Crystal  Space group  System  Method  Remark  Formation energy [eV]
SnSi7C2Ge6  Imm2  neutral Sn-on-Si antisite (next to 2 C and 2 Ge), 32-atom cell, from the pure elements  SevenNet-0 (machine-learned potential)  doubtful: it relaxed to a cell whose proportions differ from the given one's by over 8%  0.09
Cd4HgS4Se  Cm  neutral S vacancy (site 1 of 4), pure-element reservoirs, 30-atom supercell  MACE-MPA-0 (machine-learned potential)  -  2.64
Pd6Ag5Sn  P2/m  neutral Pd-on-Ag antisite (next to 4 Ag and 8 Pd), pure-element reservoirs, 24-atom supercell  r2SCAN meta-GGA  -  0.23
BaPtPd2Ga4  R-3m  neutral N interstitial defect, pure-element reservoirs, 32-atom supercell  SG4  doubtful: it includes the strain energy of another functional's geometry  0.92
TaNi6Ga  P4/mmm  neutral Ta vacancy, 32-atom cell, from the pure elements  r2SCAN meta-GGA  -  3.67
Bi2AsTe  R-3m  neutral Bi vacancy, pure-element reservoirs, 32-atom supercell  r2SCAN meta-GGA  -  -0.26
AgCuSnTe3  P2_1/m  neutral Cu vacancy, pure-element reservoirs, 24-atom supercell  BEEF-vdW  doubtful: it includes the strain energy of another functional's geometry  0.26
NbWTi2O8  Cmm2  neutral O vacancy (site 1 of 4), 24-atom cell, from the pure elements  r2SCAN meta-GGA  -  6.00
Au8Cu4Bi  C2/m  neutral Bi-on-Au antisite (site 2 of 4), pure-element reservoirs, 26-atom supercell  MACE-MPA-0 (machine-learned potential)  -  0.28
Sr2Au3CuGa4  C222  neutral Au vacancy (4-fold site), pure-element reservoirs, 30-atom supercell  PET-OMAD-S (machine-learned potential)  -  1.25
SnSi5CGe5  Pmm2  neutral Si vacancy (site 1 of 5), pure-element reservoirs, 48-atom supercell  PET-MAD-S 1.6 (machine-learned potential)  -  2.53
CsHSe  P-1  neutral Se vacancy, pure-element reservoirs, 36-atom supercell  HSE06 hybrid DFT  doubtful: it includes the strain energy of another functional's geometry  2.22
CdHg6ZnSe8  P-42m  neutral Se-on-Hg antisite (site 3 of 3), pure-element reservoirs, 32-atom supercell  DFT (PBEsol)  -  1.71
Ca2Al2Se5  P-3m1  neutral Ca vacancy, pure-element reservoirs, 36-atom supercell  r2SCAN+D3(BJ)  -  6.69
Sn4Si4CGe7  Pm  neutral Ge vacancy (site 2 of 7), pure-element reservoirs, 32-atom supercell  PET-OMAD-S (machine-learned potential)  -  1.90
YAlCO  P6_3mc  neutral C vacancy, pure-element reservoirs, 32-atom supercell  DFT-LDA  doubtful: it includes the strain energy of another functional's geometry  2.09
Lu5Sn3O  Fmmm  neutral Lu vacancy (site 1 of 3), 36-atom cell, from the pure elements  SOGGA  doubtful: it includes the strain energy of another functional's geometry  2.24
LaZnGa3  P-1  neutral La-on-Zn antisite, pure-element reservoirs, 30-atom supercell  PET-MAD-S 1.6 (machine-learned potential)  -  -0.32
GaAlS3  -  neutral S vacancy (next to 3 Al and 1 Ga) in a sheet, 20-atom cell, from the pure elements  HSE06 hybrid DFT  -  2.72
Pb5S2Se2Te  Cm  neutral Li interstitial defect, pure-element reservoirs, 30-atom supercell  DFT (PBEsol)  -  -0.46
Ga3AlN3P  Pm  neutral Ga vacancy (site 3 of 3), pure-element reservoirs, 32-atom supercell  HSE06 hybrid DFT  doubtful: it includes the strain energy of another functional's geometry  2.24
Mg2PdGa8  P4/mmm  neutral Pd-on-Mg antisite, 33-atom cell, from the pure elements  DFT (PBEsol)  -  -0.33
Ti4ZnN2  Cmcm  neutral Ti vacancy (14-fold site), pure-element reservoirs, 42-atom supercell  r2SCAN+D3(BJ)  -  3.76
TiCo2Al5  I4/mmm  neutral C interstitial defect, pure-element reservoirs, 32-atom supercell  DFT-LDA  doubtful: it includes the strain energy of another functional's geometry  0.08